Computed values

low-density amorphous structure of InGaZnO4 at 5.24 grams per cubic centimetre, In atom (bonded to 6 O; 3.36 Å from the defect) (the higher in coupling of 2 such) at an O vacancy holding two H (charge 0; as two H on metals; the missing O was bonded to 2 Ga and 1 Zn; nearest metals Ga at 1.9 Å, Zn at 2.1 Å, Ga at 2.2 Å, In at 3.4 Å and Ga at 3.7 Å) / HSE06 on r2SCAN geometries (remark: such values missed their lab check, which had only other elements; a learned potential made the glass) / quadrupole coupling C_Q of ¹¹⁵In: -277 MHz